First-principles data

At the B3LYP-D4/C-PCM with no outer waters level, the aqueous [Sb(NO3)(OH)2(H2O)2] complex (distorted square pyramidal, singlet, ligand bound by 1 O; ligand, in any protonation state: nitrate) shows a Sb–O bond distance to the ligand of 2.387 Å, a shortest Sb–O(hydroxide) distance of 1.997 Å, a maximum Sb–O bond length to a hydroxide ligand of 2.016 Å, a shortest Sb–O(aqua) bond length of 2.394 Å and a greatest antimony–oxygen bond length to an aqua ligand of 2.858 Å.